Relaxed structures from a DFT study of N on Se's site next to interstitial H in ZnSe (F-43m)

They can include metastable forms, forms that only their symmetry keeps from distorting, and reference structures, such as a clean host or a free molecule. Many lattices were held, and may come from another functional. Learned potentials proposed many of the starting structures, and made any amorphous part.

A supercell with the defect (1 H, 1 N, 107 Se and 108 Zn atoms), relaxed in r2SCAN:
217
Lattice="0 16.9995 0 -16.9995 0 0 0 0 16.9995" pbc="T T T"
Zn -14.186 2.813 0.007
Zn -8.493 2.83 0.005
Zn -2.831 2.802 0.001
Zn -11.34 5.659 0.004
Zn -5.666 5.656 0.004
Zn -0.003 5.659 0.01
Zn -14.17 8.506 0.005
Zn -11.344 11.333 0.004
Zn -14.197 14.168 0.001
Zn -11.34 16.996 0.01
Zn -5.664 0.025 0.054
Zn -16.975 11.336 0.054
Zn -0.154 16.845 0.321
H -1.812 15.187 1.021
Se -4.158 1.337 1.447
Se -15.591 1.408 1.435
Se -9.917 1.418 1.417
Se -12.757 4.242 1.417
Se -7.056 4.222 1.425
Se -1.414 4.239 1.419
Se -15.582 7.083 1.417
Se -9.923 7.076 1.423
Se -4.248 7.08 1.417
Se -12.777 9.944 1.425
Se -7.104 9.896 1.425
Se -1.417 9.908 1.415
Se -4.289 12.711 1.44
Se -15.663 12.842 1.447
Se -9.92 12.751 1.417
Se -12.76 15.586 1.419
Se -7.092 15.582 1.415
N -1.219 15.78 1.614
Zn -0.156 14.486 2.68
Zn -2.514 16.842 2.68
Zn -8.506 0.005 2.837
Zn -11.329 2.841 2.836
Zn -5.609 2.781 2.819
Zn -14.158 5.671 2.836
Zn -8.485 5.654 2.827
Zn -2.824 5.655 2.831
Zn -16.994 8.494 2.837
Zn -11.346 8.515 2.827
Zn -5.656 8.497 2.835
Zn -8.502 11.343 2.835
Zn -14.218 11.391 2.818
Zn -11.344 14.176 2.831
Zn -14.16 0.022 2.854
Zn -16.977 2.839 2.854
Zn -2.781 11.333 2.858
Zn -5.666 14.219 2.858
Se -7.07 1.41 4.242
Se -1.398 1.407 4.24
Se -4.243 4.242 4.244
Se -7.078 7.083 4.248
Se -1.417 7.083 4.25
Se -15.589 9.93 4.242
Se -9.917 9.921 4.248
Se -4.242 9.927 4.244
Se -12.757 12.756 4.244
Se -7.073 12.757 4.244
Se -1.386 12.841 4.17
Se -15.592 15.602 4.24
Se -4.159 15.613 4.17
Se -12.736 1.427 4.26
Se -15.573 4.263 4.26
Se -9.908 4.251 4.25
Se -12.748 7.092 4.25
Se -9.917 15.583 4.25
Zn -2.825 2.813 5.646
Zn -0.011 11.39 5.613
Zn -14.186 14.175 5.646
Zn -2.832 14.167 5.637
Zn -5.609 16.989 5.612
Zn -16.981 0.019 5.673
Zn -11.328 0.001 5.673
Zn -14.158 2.842 5.674
Zn -8.489 2.827 5.66
Zn -11.329 5.67 5.661
Zn -5.66 5.66 5.66
Zn 0.001 5.671 5.673
Zn -14.173 8.511 5.66
Zn -8.499 8.501 5.662
Zn -2.828 8.505 5.665
Zn -11.34 11.34 5.66
Zn -5.659 11.34 5.667
Zn -8.494 14.172 5.665
Se -15.573 1.427 7.096
Se -9.908 1.417 7.084
Se -4.243 1.411 7.075
Se -7.078 4.248 7.081
Se -1.416 4.242 7.075
Se -12.743 4.257 7.09
Se -15.582 7.092 7.084
Se -9.914 7.086 7.082
Se -4.246 7.082 7.079
Se -12.751 9.921 7.081
Se -7.081 9.918 7.077
Se -1.408 9.944 7.055
Se -15.588 12.757 7.075
Se -9.917 12.753 7.079
Se -4.242 12.758 7.075
Se -12.758 15.583 7.075
Se -7.055 15.592 7.055
Se -1.414 15.585 7.073
Zn -14.161 0.001 8.505
Zn -11.328 2.831 8.504
Zn -5.659 2.826 8.493
Zn 0.001 2.838 8.505
Zn -14.169 5.672 8.504
Zn -8.497 5.665 8.496
Zn -2.828 5.659 8.493
Zn -11.334 8.502 8.496
Zn -5.668 8.496 8.492
Zn -0.006 8.517 8.488
Zn -14.174 11.34 8.494
Zn -8.503 11.331 8.492
Zn -2.829 11.336 8.49
Zn -11.341 14.171 8.493
Zn -5.664 14.17 8.49
Zn -0.003 14.176 8.491
Zn -8.483 16.994 8.487
Zn -2.824 16.996 8.491
Se -12.748 1.418 9.925
Se -7.078 1.415 9.915
Se -1.417 1.418 9.916
Se -4.246 4.245 9.916
Se -15.582 4.251 9.925
Se -9.913 4.25 9.919
Se -12.749 7.086 9.919
Se -7.081 7.082 9.915
Se -1.411 7.077 9.909
Se -15.584 9.921 9.915
Se -9.918 9.918 9.915
Se -4.248 9.916 9.908
Se -12.754 12.754 9.916
Se -7.084 12.751 9.908
Se -1.416 12.751 9.913
Se -15.582 15.582 9.916
Se -9.923 15.589 9.909
Se -4.248 15.583 9.913
Zn -16.995 0.005 11.326
Zn -5.656 0.003 11.329
Zn -14.172 2.828 11.348
Zn -8.499 2.826 11.334
Zn -2.829 2.833 11.342
Zn -11.337 5.662 11.336
Zn -5.666 5.657 11.33
Zn -0.006 5.656 11.348
Zn -14.174 8.5 11.334
Zn -8.504 8.495 11.327
Zn -2.839 8.484 11.316
Zn -16.997 11.343 11.329
Zn -11.343 11.333 11.33
Zn -5.672 11.327 11.32
Zn -14.166 14.17 11.342
Zn -8.516 14.16 11.316
Zn -2.837 14.162 11.324
Zn -11.343 16.994 11.348
Se -4.248 7.075 12.749
Se -7.085 9.914 12.746
Se -1.408 9.896 12.729
Se -4.254 12.745 12.745
Se -9.924 12.752 12.749
Se -7.104 15.592 12.728
Se -1.417 15.582 12.741
Se -15.59 1.41 12.763
Se -9.917 1.415 12.754
Se -4.242 1.411 12.76
Se -12.751 4.248 12.754
Se -7.081 4.244 12.752
Se -1.407 4.222 12.777
Se -15.584 7.082 12.755
Se -9.918 7.082 12.751
Se -12.755 9.918 12.752
Se -15.588 12.757 12.76
Se -12.777 15.592 12.777
Zn -2.837 11.286 14.118
Zn -5.714 14.163 14.117
Zn -8.503 0.003 14.177
Zn -2.782 0.025 14.168
Zn -11.343 2.827 14.173
Zn -5.658 2.834 14.173
Zn -0.015 2.779 14.224
Zn -14.173 5.656 14.173
Zn -8.503 5.659 14.168
Zn -2.83 5.653 14.168
Zn -16.997 8.497 14.177
Zn -11.341 8.497 14.168
Zn -5.673 8.489 14.159
Zn -14.165 11.342 14.173
Zn -8.511 11.326 14.159
Zn -16.974 14.217 14.168
Zn -11.346 14.17 14.168
Zn -14.22 16.984 14.224
Se -1.393 12.711 15.544
Se -4.289 15.606 15.543
Se -12.757 1.41 15.59
Se -7.072 1.411 15.59
Se -15.589 4.242 15.59
Se -9.917 4.245 15.587
Se -4.242 4.242 15.591
Se -12.755 7.082 15.587
Se -7.084 7.076 15.585
Se -1.416 7.08 15.584
Se -15.588 9.928 15.59
Se -9.924 9.916 15.585
Se -4.254 9.912 15.579
Se -7.088 12.746 15.579
Se -12.758 12.757 15.591
Se -9.92 15.583 15.584
Se -1.386 1.336 15.674
Se -15.663 15.613 15.674
Zn -3.228 13.772 16.603
Zn -8.518 8.482 16.996
Zn -2.835 8.49 16.997
Zn -5.715 11.285 16.996
Zn -8.51 14.165 16.996
